Computed values

compound  case  theory  result
Zn–Hf pair (neutral atoms, isolated)  lowest-energy electronic state found  scalar-relativistic r2SCAN  energy of the next electron configuration found above the lowest (2.4 Å apart) 0.24 eV; energy of the next electron configuration found above the lowest (2.6 Å apart) 0.23 eV
Sc–Rh pair (neutral atoms, isolated)  lowest-energy electronic state found  scalar-relativistic r2SCAN  energy of the next electron configuration found above the lowest (0.35 Å apart) 0.07 eV; energy of the next electron configuration found above the lowest (0.4 Å apart) 0.18 eV; energy of the next electron configuration found above the lowest (0.45 Å apart) 0.88 eV; energy of the next electron configuration found above the lowest (0.5 Å apart) 0.25 eV; energy of the next electron configuration found above the lowest (0.6 Å apart) 0.55 eV; energy of the next electron configuration found above the lowest (1.4 Å apart) 0.93 eV
an isolated pair of neutral S and Kr atoms  lowest electronic state found  scalar-relativistic r2SCAN  energy of the next electron configuration found above the lowest (0.2 Å apart) 0.55 eV; energy of the next electron configuration found above the lowest (0.25 Å apart) 0.17 eV; energy of the next electron configuration found above the lowest (0.3 Å apart) 0.97 eV; energy of the next electron configuration found above the lowest (0.35 Å apart) 0.06 eV; energy of the next electron configuration found above the lowest (0.4 Å apart) 0.04 eV; energy of the next electron configuration found above the lowest (0.45 Å apart) 0.29 eV
Mo–Tl pair (neutral atoms, isolated)  lowest-energy electronic state found  scalar-relativistic r2SCAN  energy of the next electron configuration found above the lowest (1 Å apart) 0.37 eV; energy of the next electron configuration found above the lowest (1.1 Å apart) 0.25 eV; energy of the next electron configuration found above the lowest (1.2 Å apart) 0.19 eV; energy of the next electron configuration found above the lowest (1.3 Å apart) 0.29 eV; energy of the next electron configuration found above the lowest (1.4 Å apart) 0.04 eV; energy of the next electron configuration found above the lowest (1.5 Å apart) 0.56 eV
Te–Hg pair (neutral atoms, isolated)  lowest-energy electronic state found  scalar-relativistic r2SCAN  energy of the next electron configuration found above the lowest (0.45 Å apart) 0.11 eV; energy of the next electron configuration found above the lowest (0.5 Å apart) 0.03 eV; energy of the next electron configuration found above the lowest (0.6 Å apart) 0.42 eV; energy of the next electron configuration found above the lowest (0.7 Å apart) 0.26 eV; energy of the next electron configuration found above the lowest (0.8 Å apart) 0.05 eV; energy of the next electron configuration found above the lowest (0.9 Å apart) 0.78 eV
Mn–Rb pair (neutral atoms, isolated)  lowest-energy electronic state found  scalar-relativistic r2SCAN  energy of the next electron configuration found above the lowest (2 Å apart) 0.46 eV; energy of the next electron configuration found above the lowest (2.2 Å apart) 0.49 eV; energy of the next electron configuration found above the lowest (2.4 Å apart) 0.38 eV; energy of the next electron configuration found above the lowest (2.6 Å apart) 0.30 eV; energy of the next electron configuration found above the lowest (2.8 Å apart) 0.20 eV; energy of the next electron configuration found above the lowest (3 Å apart) 0.07 eV
Mg–Hg pair (neutral atoms, isolated)  lowest-energy electronic state found  scalar-relativistic r2SCAN  energy of the next electron configuration found above the lowest (1.3 Å apart) 0.38 eV; energy of the next electron configuration found above the lowest (1.4 Å apart) 0.20 eV; energy of the next electron configuration found above the lowest (1.5 Å apart) 0.04 eV; energy of the next electron configuration found above the lowest (1.6 Å apart) 0.10 eV; energy of the next electron configuration found above the lowest (1.8 Å apart) 0.37 eV; energy of the next electron configuration found above the lowest (2 Å apart) 0.64 eV
Al–In pair (neutral atoms, isolated)  lowest-energy electronic state found  scalar-relativistic r2SCAN  energy of the next electron configuration found above the lowest (1.4 Å apart) 0.93 eV; energy of the next electron configuration found above the lowest (2 Å apart) 0.98 eV; energy of the next electron configuration found above the lowest (2.2 Å apart) 0.87 eV; energy of the next electron configuration found above the lowest (2.4 Å apart) 0.46 eV
K–Hf pair (neutral atoms, isolated)  lowest-energy electronic state found  scalar-relativistic r2SCAN  energy of the next electron configuration found above the lowest (2.6 Å apart) 0.28 eV; energy of the next electron configuration found above the lowest (2.8 Å apart) 0.29 eV; energy of the next electron configuration found above the lowest (3 Å apart) 0.22 eV
O–Fe pair (neutral atoms, isolated)  lowest-energy electronic state found  scalar-relativistic r2SCAN  energy of the next electron configuration found above the lowest (0.45 Å apart) 0.17 eV; energy of the next electron configuration found above the lowest (0.5 Å apart) 0.25 eV; energy of the next electron configuration found above the lowest (0.6 Å apart) 0.33 eV; energy of the next electron configuration found above the lowest (0.7 Å apart) 0.22 eV; energy of the next electron configuration found above the lowest (0.8 Å apart) 0.02 eV; energy of the next electron configuration found above the lowest (0.9 Å apart) 0.15 eV
Te–Os pair (neutral atoms, isolated)  lowest-energy electronic state found  scalar-relativistic r2SCAN  energy of the next electron configuration found above the lowest (2 Å apart) 0.03 eV; energy of the next electron configuration found above the lowest (2.2 Å apart) 0.22 eV
an isolated pair of neutral Ba and Lu atoms  lowest electronic state found  scalar-relativistic r2SCAN  energy of the next electron configuration found above the lowest (1.3 Å apart) 0.16 eV; energy of the next electron configuration found above the lowest (1.4 Å apart) 0.16 eV; energy of the next electron configuration found above the lowest (1.5 Å apart) 0.02 eV; energy of the next electron configuration found above the lowest (1.6 Å apart) 0.23 eV; energy of the next electron configuration found above the lowest (1.8 Å apart) 0.62 eV; energy of the next electron configuration found above the lowest (2 Å apart) 0.31 eV
Ca–Sb pair (neutral atoms, isolated)  lowest-energy electronic state found  scalar-relativistic r2SCAN  energy of the next electron configuration found above the lowest (2.4 Å apart) 0.20 eV; energy of the next electron configuration found above the lowest (2.6 Å apart) 0.59 eV
Tc–Cs pair (neutral atoms, isolated)  lowest-energy electronic state found  scalar-relativistic r2SCAN  energy of the next electron configuration found above the lowest (2.6 Å apart) 0.04 eV
an isolated pair of neutral N and Au atoms  lowest electronic state found  scalar-relativistic r2SCAN  energy of the next electron configuration found above the lowest (1.1 Å apart) 0.97 eV
B–Al pair (neutral atoms, isolated)  lowest-energy electronic state found  scalar-relativistic r2SCAN  energy of the next electron configuration found above the lowest (1.3 Å apart) 0.12 eV; energy of the next electron configuration found above the lowest (1.4 Å apart) 0.56 eV; energy of the next electron configuration found above the lowest (1.5 Å apart) 0.52 eV; energy of the next electron configuration found above the lowest (1.6 Å apart) 0.53 eV; energy of the next electron configuration found above the lowest (1.8 Å apart) 0.64 eV
isolated neutral Li–Li atom pair  lowest-energy electronic state found  scalar-relativistic r2SCAN  energy of the next electron configuration found above the lowest (0.4 Å apart) 0.27 eV; energy of the next electron configuration found above the lowest (0.45 Å apart) 0.10 eV; energy of the next electron configuration found above the lowest (0.5 Å apart) 0.02 eV; energy of the next electron configuration found above the lowest (0.6 Å apart) 0.21 eV; energy of the next electron configuration found above the lowest (0.7 Å apart) 0.31 eV; energy of the next electron configuration found above the lowest (0.8 Å apart) 0.36 eV
K–Bi pair (neutral atoms, isolated)  lowest-energy electronic state found  scalar-relativistic r2SCAN  energy of the next electron configuration found above the lowest (2.2 Å apart) 0.15 eV; energy of the next electron configuration found above the lowest (2.4 Å apart) 0.49 eV; energy of the next electron configuration found above the lowest (2.6 Å apart) 0.23 eV; energy of the next electron configuration found above the lowest (2.8 Å apart) 0.05 eV; energy of the next electron configuration found above the lowest (3 Å apart) 0.24 eV
He–Ba pair (neutral atoms, isolated)  lowest-energy electronic state found  scalar-relativistic r2SCAN  energy of the next electron configuration found above the lowest (0.1 Å apart) 0.10 eV; energy of the next electron configuration found above the lowest (0.125 Å apart) 0.34 eV; energy of the next electron configuration found above the lowest (0.15 Å apart) 0.14 eV; energy of the next electron configuration found above the lowest (0.2 Å apart) 0.25 eV; energy of the next electron configuration found above the lowest (0.25 Å apart) 0.40 eV; energy of the next electron configuration found above the lowest (0.3 Å apart) 0.20 eV
Mg–Rb pair (neutral atoms, isolated)  lowest-energy electronic state found  scalar-relativistic r2SCAN  energy of the next electron configuration found above the lowest (3.5 Å apart) 0.57 eV
Ti–Kr pair (neutral atoms, isolated)  lowest-energy electronic state found  scalar-relativistic r2SCAN  energy of the next electron configuration found above the lowest (1.8 Å apart) 0.02 eV; energy of the next electron configuration found above the lowest (2 Å apart) 0.18 eV; energy of the next electron configuration found above the lowest (2.2 Å apart) 0.21 eV; energy of the next electron configuration found above the lowest (2.4 Å apart) 0.19 eV; energy of the next electron configuration found above the lowest (2.6 Å apart) 0.15 eV; energy of the next electron configuration found above the lowest (2.8 Å apart) 0.12 eV
As–Se pair (neutral atoms, isolated)  lowest-energy electronic state found  scalar-relativistic r2SCAN  energy of the next electron configuration found above the lowest (0.25 Å apart) 0.36 eV; energy of the next electron configuration found above the lowest (0.4 Å apart) 0.67 eV; energy of the next electron configuration found above the lowest (0.5 Å apart) 0.66 eV; energy of the next electron configuration found above the lowest (0.6 Å apart) 0.61 eV; energy of the next electron configuration found above the lowest (0.7 Å apart) 0.50 eV
Co–Ir pair (neutral atoms, isolated)  lowest-energy electronic state found  scalar-relativistic r2SCAN  energy of the next electron configuration found above the lowest (1 Å apart) 0.44 eV; energy of the next electron configuration found above the lowest (1.1 Å apart) 0.16 eV; energy of the next electron configuration found above the lowest (1.2 Å apart) 0.03 eV; energy of the next electron configuration found above the lowest (1.3 Å apart) 0.12 eV; energy of the next electron configuration found above the lowest (1.4 Å apart) 0.05 eV; energy of the next electron configuration found above the lowest (1.5 Å apart) 0.17 eV
an isolated pair of neutral He and Xe atoms  lowest electronic state found  scalar-relativistic r2SCAN  energy of the next electron configuration found above the lowest (0.1 Å apart) 0.35 eV; energy of the next electron configuration found above the lowest (0.125 Å apart) 0.42 eV; energy of the next electron configuration found above the lowest (0.2 Å apart) 0.69 eV; energy of the next electron configuration found above the lowest (0.4 Å apart) 0.25 eV; energy of the next electron configuration found above the lowest (0.5 Å apart) 0.54 eV